Calculated properties

Within r2SCAN+D3(BJ), Ba2CaTa2O8 [R-3m] (remark: doubtful: it includes the strain energy of another functional's geometry) is found to have an enthalpy of formation of -3.19 eV atom⁻¹.

Within r2SCAN+D3(BJ), ICl [Cmcm] (remark: without LO-TO splitting) is found to have a highest Γ-point phonon frequency of 262 cm-1.